crystal	case	theory	remark	result
gas-phase reaction InCl2(Me-amd) → InCl2 + Me-amd	Me-amd: N,N'-dimethylacetamidinato	a collision-limit estimate on ωB97M-V//PBE0-D3(BJ)	not checked against measurements	log10 of an upper bound on the high-pressure rate constant in s⁻¹ at 200 °C -18.3; log10 of an upper bound on the high-pressure rate constant in s⁻¹ at 300 °C -11.7; log10 of an upper bound on the high-pressure rate constant in s⁻¹ at 400 °C -7.0
thermal ALD of Al3Ta on Al-terminated Al3Ta(110) from Ta((CH3)3CN)(N(CH3)2)3, then AlCl3, then H2	doses: 10 Pa for 2 s then 100 Pa for 10 s then 100 Pa for 10 s, with 5 s purges	a mean-field microkinetic model on r2SCAN+rVV10//rev-vdW-DF2 (worse than guessing on published processes)	this model missed its lab check; growth from the precursor alone may be false; the model has no sink for the precursor's carbon, so any that stays limits growth; some by-products' volatility is assumed; saturation is unsure, as dense layers rebuild the surface; no growth of Al3Ta, with solid TaC favoured; that may be false, as this functional puts deposition too far uphill; not yet steady	net areal density of Al atoms added per cycle at 400 °C 0.0057 atoms/nm²; net areal density of Ta atoms added per cycle at 400 °C 0.061 atoms/nm²